Calculated properties

NaCl-type cadmium selenide was studied in r2SCAN+rVV10, where its density equals 7.03 g/cm^3, its atomisation energy per atom equals 2.68 eV/atom and its DOS at E$_F$ equals 0.043 per eV per atom. In experiments on CdSe (P63mc), the density is 5.74 g/cm³ (300 K) and the cohesive energy is 2.359 eV per atom (atomization energy per formula unit).
Cr$_2$OsSi$_2$V$_3$ [P$\bar{4}$m2] was studied in r2SCAN, where its V/N equals 12.7 Å3/atom.
Cs$_6$I$_2$PtSe [P4mm] was studied in r2SCAN+rVV10, where its V/N equals 46.9 Å3/atom.
Within HSE06, La$_5$NaS$_8$ [I$\bar{4}$] is found to have a calculated smallest valence-to-conduction band separation at the same k-point of 2.85 eV.